Calculated properties

Task: estimate the r²SCAN result for InGaAlBAs3N (P1).
Answer: B0 95 GPa

Q: What does GGA-PBEsol give for RbPN2 (Fd-3m)?
A: The B0 is 175 GPa.

Task: estimate the HSE result for NiPdIn4 (P4/mmm, no. 123).
Answer: B0 89 GPa

Q: What does GGA-PBEsol give for Hf2ZrCN2 (P3m1, no. 156)?
A: The B0 is 263 GPa.